DFT results

α-Al<sub>2</sub>O<sub>3</sub>, C<sub>i</sub> defect, charge +4; DFT (PBEsol); on-site force constant of C (softest direction) 21.5 eV/Å²; on-site force constant of C (intermediate direction) 71.1 eV/Å²; on-site force constant of C (stiffest direction) 71.1 eV/Å²
NH<sub>2</sub> adlayer on the Al/Co-terminated CoAl(110) surface, 0.91 nm² cell; RPBE//rev-vdW-DF2 (remark: not checked against measurements; the program warned about an electronic state); mean formation energy per adsorbate (6.6 per nm², against NH3(g) and H2(g)) -0.01 eV